Calculated properties

Q: What does DFT-PBEsol give for Ir3Pd3Pt4H2 (Pmm2, orthorhombic)?
A: The computed band gap is 0.00 eV.